Simulation summary

compound & symmetry & system & functional & remark & result & experiment \\
\hline
SnWS2Se2 & P3m1 & - & rVV10 & - & DOS within ~0.2 eV of E$_{F}$ 0.278 states/eV per atom; G$_{Hill}$ 23.29 GPa; E$_{Hill}$ 58.91 GPa; C$_{11}$ 124.8 GPa; C$_{12}$ 32.74 GPa; C$_{13}$ 17.46 GPa & - \\
LaNi$_{4}$Ga & #187 & - & PBE & - & DOS within ~0.2 eV of E$_{F}$ 0.656 states/eV per atom & - \\
In$_{2}$BSb$_{3}$ & #44 & ε_[001] = -1.2%, uniaxial & r2SCAN+D4 & - & DOS within ~0.2 eV of E$_{F}$ 0.047 states/eV per atom & - \\
Y$_{3}$TiO$_{6}$ & #189 & +2.25% biaxial strain parallel to (0001), zero out-of-plane strain & r2SCAN & - & DOS within ~0.2 eV of E$_{F}$ 0.398 states/eV per atom; spin polarization near the Fermi level 79.56 %; highest spin magnetic moment among all atomic sites 0.667 Bohr magnetons; mean in-plane stress σ$_{∥}$ (positive = tensile) 4.745 GPa & - \\
ZrTiBi$_{2}$Br$_{2}$ & - & 2D slab & PBE & - & DOS within ~0.2 eV of E$_{F}$ 0.645 states/eV per atom; spin polarization near the Fermi level 3.16 %; highest spin magnetic moment among all atomic sites 0.104 Bohr magnetons & - \\
TaPdGe & P4/nmm & - & LDA & - & DOS within ~0.2 eV of E$_{F}$ 0.659 states/eV per atom & - \\
NdFeSi & #129 & -4.5% biaxial strain parallel to (001), zero out-of-plane strain & WC & doubtful & DOS within ~0.2 eV of E$_{F}$ 4.491 states/eV per atom; spin polarization near the Fermi level 81.50 %; highest spin magnetic moment among all atomic sites 3.266 Bohr magnetons & - \\
SnSTe & - & sheet & PBE & doubtful & DOS within ~0.2 eV of E$_{F}$ 0.243 states/eV per atom & - \\
ScHgGe & #216 & - & vdW-DF-cx & - & DOS within ~0.2 eV of E$_{F}$ 0.718 states/eV per atom; mean carrier speed at the Fermi energy 4.385 10⁵ m/s & - \\
BaSrHgBi$_{2}$ & #156 & - & PBE+D3 & doubtful & DOS within ~0.2 eV of E$_{F}$ 0.160 states/eV per atom & - \\
GePb$_{2}$C$_{2}$ & #160 & - & TPSS & - & DOS within ~0.2 eV of E$_{F}$ 0.278 states/eV per atom & - \\
FePt & Pm-3m & - & PBE & not the ground state & DOS within ~0.2 eV of E$_{F}$ 1.309 states/eV per atom; mean carrier speed at the Fermi energy 3.258 10⁵ m/s; spin polarization near the Fermi level -80.07 %; highest spin magnetic moment among all atomic sites 2.930 Bohr magnetons & FePt (CuAuI type, P4/mmm): ordered moment 2.8 μB (for Fe, 300 K, atomically ordered) \\